First-principles data

[DFT-r2SCAN] Lu2MnCo2 intermetallic [No. 71], (001) facet: work function = 2.79 eV
[DFT-r2SCAN] zirconium nickel germanide (Zr3Ni2Ge3) [No. 63], (130) facet, without spin polarization: work function = 4.23 eV
[DFT-r2SCAN] Ti5Sn3 intermetallic [No. 193], (11-22) facet: work function = 4.04 eV
[DFT-PBEsol] (100) B20 nickel monosilicide surface, without spin polarization: work function = 4.75 eV; vs experiment: NiSi (Pnma): work function = 4.84 eV
[DFT-r2SCAN] Pt2Au13 intermetallic [No. 2], (03-1) facet: work function = 5.30 eV
[DFT-r2SCAN] (0001) Rh10GeAs4 surface [No. 166]: work function = 4.64 eV
[DFT-r2SCAN] Sr3Ni2Ga3 intermetallic [No. 63], (010) facet, without spin polarization: work function = 2.15 eV
[DFT-r2SCAN] hafnium copper germanide (Hf4CuGe4) [No. 12], (11-2) facet: work function = 4.36 eV
[DFT-r2SCAN] Ag3Au3In intermetallic [No. 176], (12-30) facet: work function = 4.57 eV
[DFT-r2SCAN] (10-12) Nb5Si3B surface [No. 193]: work function = 4.21 eV
[r2SCAN+rVV10] thallium tin telluride (TlSnTe2) [No. 164], (01-12) facet: work function = 4.43 eV
[DFT-r2SCAN] Zr2SeS2 [C2/m], (10-1) surface: work function = 4.02 eV
[DFT-r2SCAN] terbium palladium germanide (TbPdGe) [No. 62], (101) facet: work function = 3.15 eV
[DFT-r2SCAN] chromium silicide (Cr5Si) [No. 164], (01-12) facet: work function = 4.79 eV
[DFT-PBEsol] titanium platinum antimonide (Ti6PtSb) [No. 200], (211) facet: work function = 3.82 eV
[DFT-r2SCAN] ZnNi2O3(O2) [No. 12], (20-1) facet: work function = 5.87 eV